ordered KCaI0.5Br2.5 (space group P1, triclinic) was studied in hybrid DFT (HSE06), where its calculated band gap equals 5.39 eV.
Within MACE-MPA-0 (machine-learned potential), ordered ZnSnSe1.5Te0.5 (space group Cm, monoclinic) is found to have a volume per atom of 30.3 Å³ per atom.
Within BEEF-vdW, MgNa2SnSSe3 (space group Cm, monoclinic) (remark: doubtful) is found to have an orientationally averaged effective hole mass (harmonic average) of 1.230 mₑ.
Within DFT-PBEsol, K2AcYSe4 (space group P2/m, monoclinic) is found to have a formation energy per atom of -1.76 eV atom⁻¹.